Simulation summary

scalar-relativistic PBE0 run on pair of neutral Ca and Sn atoms in vacuum, zero of energy at infinitely separated atoms, lowest electronic state obtained (remark: not checked against measurements) finished: interaction energy (1.2 Å apart) = 76.00 eV, interaction energy (1.3 Å apart) = 52.09 eV, interaction energy (1.4 Å apart) = 35.69 eV, interaction energy (1.5 Å apart) = 24.52 eV, interaction energy (1.6 Å apart) = 16.93 eV, interaction energy (1.8 Å apart) = 8.198 eV
r2SCAN+rVV10 run on amorphous Si3N4, one He atom, at one cell's lowest site, centred 2.45 Å from the nearest atom of the undisturbed glass, closest contact He to N 2.49 Å, at rest (remark: a learned potential made the glass) finished: Bader charge of He = -0.03 e, largest displacement of an atom of the glass = 0.04 Å, strain energy of the glass = 0.01 eV
HSE06 ΔSCF on r2SCAN+rVV10 geometries run on hydroxylated m-ZrO2(-111) slab with 4.5 bridge-bonded OH per nm² of surface, surface Zr atom (bonded to 6 O, and to O of the adsorbate; 1.3 Å below the adsorbate-free surface's top heavy atom) beside reacted H2O2 (split into HO2 (on Zr) and H (on O)), θ = 0.75 nm⁻² (remark: its lab check passed, but had no case like this; other products may be lower; less sure for a transition metal in a compound) finished: core-level Zr 3d5/2 binding-energy shift (relative to the substrate's own line) = 0.49 eV
LC-ωPBE-D3(BJ)/SMD//B3LYP-D4 run on solution-phase reaction HF + SiHF(GeH3)2 → SiF2(GeH3)2 + H2 (solvent: water), pure water as a continuum only, non-dissociated solutes at 1 mol/L (remark: checked against only a few measurements; the continuum hydrates HF too weakly) finished: Gibbs energy of reaction at 25 °C = -99.8 kJ/mol
RPBE//r2SCAN+rVV10 run on pristine bixbyite-type In2O3(111) after adsorption of 4.5 H/nm², A = 1.78 nm² per surface cell (remark: a rebuilt layer, which a real surface needn't reach; electrons probably enter the slab's conduction band, so it's sensitive to the cell and method) finished: shift of the vacuum level from the unmodified surface (against the potential deep in the slab) = -0.79 eV
r2SCAN+rVV10//rev-vdW-DF2 run on reaction 1/2 Rh(s) + N2O(g) → 1/2 RhO2(s) + N2(g) (remark: not checked against measurements) finished: electronic reaction energy = -1.93 eV, reaction free energy with each gas at 1 bar (200 °C) = -1.86 eV, reaction free energy with each gas at 1 bar (300 °C) = -1.84 eV, reaction free energy with each gas at 1 bar (400 °C) = -1.83 eV
HSE06 ΔSCF on r2SCAN+rVV10 geometries run on GaAs(110) with 1 ML of OH on Ga and 1 ML of H on As (1 ML = one per top-layer atom of that element), O atom (in ClMoO2; bonded to Mo; one of 2 alike) of the adsorbed product of the step O-H* + MoO2Cl2 → O-MoO2Cl* + HCl, θ = 0.74 nm⁻² (remark: its lab check passed, but had no case like this; the surface is metastable, as it has a lower form; the product may have lower forms; less sure, as electrons probably drifted into a level that the hole pulls down) finished: core-level O 1s binding energy (from the vacuum level of the adsorbate-free surface, calibrated to one measured line) = 535.82 eV
a collision-limit estimate on PBE0-D3(BJ) run on gas-phase reaction InMe2(OPh) → InMe2 + OPh (remark: not checked against measurements) finished: log10 of an upper bound on the high-pressure rate constant in s⁻¹ (200 °C) = -10.7, log10 of an upper bound on the high-pressure rate constant in s⁻¹ (300 °C) = -5.5, log10 of an upper bound on the high-pressure rate constant in s⁻¹ (400 °C) = -1.7
RPBE run on pseudomorphic Os overlayer on Ir(110) (remark: the same calculation in r2SCAN+rVV10 missed its lab check on wetting) finished: energy per atom to add monolayer 1 from the unstrained bulk metal (negative if it wets) = 0.45 eV, energy per atom to add monolayer 2 from the unstrained bulk metal = 0.06 eV, energy per atom to add monolayer 3 from the unstrained bulk metal = 0.14 eV, change in surface energy from the first monolayer, against the bulk metal = 0.67 J/m², binding energy per atom of the first monolayer against free atoms (positive if bound) = 7.15 eV, energy per atom to bury the first monolayer under the substrate's top layer = -0.40 eV
HSE run on interstitial chlorine in amorphous gallium zinc oxide (Ga:Zn = 5:1), site with chloride when q = -1, Cl–Ga and Cl–Zn bond lengths 2.42 and 2.52 Å respectively, n-type limit with EF at the CBM, vs. 1/2 Cl2 (remark: a learned potential made the glass; not checked against measurements; one site in one model) finished: formation energy (charge -1) = -0.89 eV
HISS + transition-state theory with r2SCAN prefactors run on H interstitial in 2:2:1 (In:Ga:Zn) amorphous In-Ga-Zn oxide, N = 168 atoms, sample 6 (remark: a learned potential made the glass; the activation energy is too high, to judge by measurements; corrected for the glass's own relaxation) finished: activation energy of the defect's diffusivity (charge +1, 100 to 400 °C) = 1.20 eV, log10 of the diffusivity's Arrhenius prefactor in cm²/s (charge +1, 100 to 400 °C) = -1.8
r2SCAN+rVV10//rev-vdW-DF2 run on CH3* on W(110), lateral cell area: 1.14 nm² finished: mean adsorption energy per adsorbate (negative if bound) (0.9 per nm²) = -2.76 eV, mean adsorption energy per adsorbate (negative if bound) (3.5 per nm²) = -2.75 eV, mean adsorption energy per adsorbate (negative if bound) (5.3 per nm²) = -2.64 eV, mean adsorption energy per adsorbate (negative if bound) (7.0 per nm²) = -2.42 eV, mean adsorption energy per adsorbate (negative if bound) (8.8 per nm²) = -2.24 eV, mean adsorption energy per adsorbate (negative if bound) (10.5 per nm²) = -2.00 eV
HSE run on aluminium antimonide (F-43m), Si replacing Al (SiAl) (remark: a charge may not be stable; this method missed its lab check on levels) finished: emission width at 300 K (hole capture at charge 0) = 0.22 eV
scalar-relativistic r2SCAN run on pair of neutral V and Ir atoms in vacuum, energetically most favorable electronic state identified finished: highest occupied orbital energy (0.7 Å apart) = -4.22 eV, highest occupied orbital energy (0.8 Å apart) = -4.02 eV, highest occupied orbital energy (0.9 Å apart) = -4.06 eV, highest occupied orbital energy (1 Å apart) = -4.11 eV, highest occupied orbital energy (1.1 Å apart) = -4.08 eV, highest occupied orbital energy (1.2 Å apart) = -3.19 eV
PBE0-D3(BJ) run on the gas-phase reaction Ir(MeCp)(C2H4)2 → Ir(C2H4)2 + MeCp finished: shortest Ir-C distance to the leaving ligand in the reactant = 2.175 Å, longest Ir-C distance to the leaving ligand in the reactant = 2.273 Å, total Wiberg-Mayer bond order to the leaving ligand = 1.27, Bader charge on the leaving ligand in the reactant = -0.19 e, electronic dissociation energy to unrelaxed fragments = 526 kJ/mol
r2SCAN+rVV10 run on tantalum cluster containing 2 atoms, supported on ruthenium(0001), most stable configuration found, no reaction with the surface (remark: this method missed its lab check) finished: binding energy per atom against isolated adatoms (positive if bound) = -0.10 eV, energy to detach one atom as an isolated adatom = -0.20 eV, energy per atom relative to the bulk metal = 0.36 eV, binding energy per atom against free atoms (positive if bound) = 7.95 eV